Computed values

Formula & Case & Theory & Remark & Result \\
\hline
gaseous Fe(PF3)3 & name: tris(trifluorophosphine)iron & ωB97M-V//ωB97X-D3(BJ) & not checked against measurements; a ground state's spin is unsure & adiabatic electron affinity 1.82 eV; anion vertical electron detachment energy (VEDE) 2.10 eV \\
gas-phase dissociative ionization e⁻ + HfI(NMe2) → Hf(NMe2) + I⁺ + 2 e⁻ & - & B2GP-PLYP-D3(BJ)//ωB97X-D3(BJ) & not checked against measurements; includes a large, rough spin-orbit shift & E$_{th}$ (thermochemical, 0 K) 14.11 eV \\
dissociation of adsorbed CCHCHC(CH)CHC into adsorbed CCHCHC(C)CHC and H on Ru(0001) & - & r²SCAN+rVV10//rev-vdW-DF2 & not checked against measurements & reaction energy at infinite separation of the adsorbed species -0.27 eV \\
a-InGaZnO (In:Ga:Zn = 3:2:1) & In atom (bonded to 5 O and 1 H; to 6 O without the defect; 1.95 Å from the defect) at interstitial H (charge -1; as H on metal; nearest metals Ga at 1.8 Å, In at 2.0 Å, Zn at 2.4 Å, In at 2.5 Å and Ga at 2.8 Å) & r2SCAN meta-GGA & not checked against measurements; a learned potential made the glass; usually not the lowest form at this charge; includes a lasting rearrangement of the glass; without the cell's charged background, about 0.2 eV higher per unit of positive charge; with the core hole its sign may differ & ΔE$_{B}$(In 1s, initial state) with respect to the pristine-film In average 0.09 eV; initial-state ΔBE(In 1s) vs. the same atom without the defect 0.22 eV \\
thermal ALD of CoSi on Co/Si-terminated CoSi(100) from Co(iPr-dad)2, then SiH2Cl2 & doses: 10 Pa for 2 s then 100 Pa for 10 s, with 5 s purges, iPr-dad: 1,4-diisopropyl-1,4-diazabutadiene & a mean-field microkinetic model on r²SCAN+rVV10//rev-vdW-DF2 (worse than guessing on published processes) & this model missed its lab check; growth from the precursor alone may be false; the model has no sink for the precursor's carbon, so any that stays limits growth; some by-products' volatility is assumed; the slab's lower magnetic state isn't used; no growth of CoSi, with solid C favoured; that may be false, as this functional puts deposition too far uphill; not yet steady & net per-cycle Co growth at 300 °C 0.00 atoms/nm²; net per-cycle Si growth at 300 °C 0.00 atoms/nm² \\
zincblende SiGe & Tc$_{Si}$ defect, chemically ordered alloy, total spin moment of 2 μ_B in the +1 charge state and 1 μ_B in the 0 charge state & r2SCAN meta-GGA & one charge would lose its carrier to a band; this method missed its lab check & (+/0) donor level above the valence band -0.10 eV; (+/0) donor level below the conduction band 0.87 eV \\
ScF3(100) at its fivefold site & ligand transfer F* + Si(CH3)4 → CH3* + SiF(CH3)3, which hands CH3 to a top Sc atom (originally bonded to 5 F), 1.62 nm² cell & ωB97M-V//r²SCAN+rVV10 & r2SCAN+rVV10 missed its lab check on barriers & E$_{a}$ from the adsorbed state 1.81 eV; transition state energy with respect to the separated reactants 0.98 eV; reverse reaction barrier with the products still adsorbed 0.92 eV \\
4-formula-unit SrTiO$_{3}$ perovskite supercell with 1 Hf substituted for Ti & epitaxial (001) film, +1% in-plane biaxial strain, P1 symmetry, axes a$_{pc}$ ≤ b$_{pc}$ & r²SCAN+rVV10 & not checked against measurements; for one orientation of the dopants & lattice parameter a 3.985 Å; b-axis length 3.985 Å; lattice parameter c 3.931 Å; V/f.u. 62.43 Å3; average bond angle at the anions bridging octahedra 166.6 °; largest deviation of α, β or γ from 90° 0.1 ° \\
one Ru atom on unsupported 1T-PtSe$_{2}$ monolayer with one missing Pt atom & - & r²SCAN+rVV10 & this method missed its lab check & transition-state energy for penetration relative to the free atom -2.65 eV; energy relative to bulk Ru at the transition state for passing through 4.02 eV; energy at the through-sheet saddle point with respect to an adatom on the defect-free sheet 0.37 eV \\
transition state for H diffusion into Si-terminated IrSi(011) & axes b < a < c, 1.3 H atoms/nm², between its most stable site up to 2.15 Å deep and that 2.15 to 4.3 Å deep & rev-vdW-DF2 & a whole plane shifted sideways, so it may depend on the slab's size & Δr$_{max}$ (host atoms) 0.46 Å; lattice distortion energy of the host 0.37 eV \\
the gas-phase protolysis Al(CH3CH(CH3)O)(CH3)2 + N2H4 → Al(NH2NH)(CH3)2 + CH3CH(CH3)OH & - & collision-limit rate theory on CCSD(T)//ωB97X-D3(BJ) & the same calculation in ωB97M-V missed its lab check on rates; no saddle was found, and the real rate may be far lower & upper bound on log10 k$_{HPL}$ at 100 °C (k in cm³/molecule/s) -15.6; upper bound on log10 k$_{HPL}$ at 200 °C (k in cm³/molecule/s) -14.1; upper bound on log10 k$_{HPL}$ at 300 °C (k in cm³/molecule/s) -13.1; upper bound on log10 k$_{HPL}$ at 400 °C (k in cm³/molecule/s) -12.4 \\
a-InGaZnO (In:Ga:Zn = 3:1:2) & In atom (neighbours O at 2.13, 2.13, 2.20 and 2.33 Å; nearest metal Zn at 3.07 Å; 2.05 Å from the defect) with the most spin in its sphere at an O vacancy (charge +1; the missing O was bonded to 3 In; nearest metals In at 2.1 Å, In at 2.3 Å, In at 3.0 Å, Zn at 3.4 Å and Zn at 3.4 Å) & LAK on r²SCAN geometries & a learned potential made the glass; it may ionize in a larger cell; this form is never the stable one in HSE06 & s-orbital spin population in the atom's PAW sphere 0.148 electrons; l = 1 projected spin population in the atom's PAW augmentation sphere 0.085 electrons; atomic d spin population ρ$_{d}$ within the PAW radius -0.004 electrons \\